non-crystalline InGaZnO$_{4}$ carrying 6.9 OH per nm² of surface, C atom (in C4H13HfN2O; bonded to 3 H and N; one of 4 alike) of the adsorbed product of the step O-Hf(NMe2)3* + H2O → O-Hf(NMe2)2(OH)* + HNMe2 (earlier: Hf(NMe2)4 binds at O-H and loses NMe2 as HNMe2), θ = 0.86 nm⁻²
functional: PBEsol ΔSCF on r²SCAN+rVV10 geometries
remark: not checked against measurements; one small patch, and a learned potential made the glass; the surface is metastable, as it has a lower form; the product may have lower forms
core-level C 1s binding-energy shift relative to C bonded to 3 H and N in gaseous Hf(NMe2)4, a mean over 8 such atoms: -0.39 eV

amorphous SiO$_{2}$ with a surface fluorine density of 4.1 nm⁻², C atom (bonded to 2 H, N and C) of intact adsorbed (3-aminopropyl)triethoxysilane, θ = 0.69 nm⁻²
functional: r²SCAN ΔSCF on r²SCAN+rVV10 geometries
remark: not checked against measurements; one small patch, and a learned potential made the glass; the surface is metastable, as it has a lower form
core-level C 1s binding-energy shift (relative to C bonded to 2 H, N and C in gaseous APTES): 0.95 eV
initial-state part of the C 1s shift (relative to C bonded to 2 H, N and C in gaseous APTES): 1.78 eV
final-state (screening) part of the C 1s shift (relative to C bonded to 2 H, N and C in gaseous APTES): -0.83 eV

bare Si(111), with adatoms and rest atoms (2×2), C atom (in CH3AlCl; bonded to 3 H and Al) of reacted AlMe2Cl (split into CH3AlCl (on Si) and CH3 (on Si)), coverage 0.65 per nm²
functional: PBEsol ΔSCF on r²SCAN+rVV10 geometries
remark: not checked against measurements; the real surface's full reconstruction is left out; other products may be lower
ΔE$_{B}$(C 1s) relative to gaseous Me2AlCl (reference C bound to 3 H and Al): -1.40 eV

adsorbate-free Cu(100), C atom (in C2H5Zn; bonded to 3 H and C) of the adsorbed product of the step ZnEt2 → ZnEt* + Et*, θ = 0.99 nm⁻²
functional: PBEsol ΔSCF on r²SCAN+rVV10 geometries
remark: not checked against measurements; the product may have lower forms
ΔBE (C 1s, adsorbate-free surface WF added) vs. C bonded to 3 H and C in DEZn gas: -1.34 eV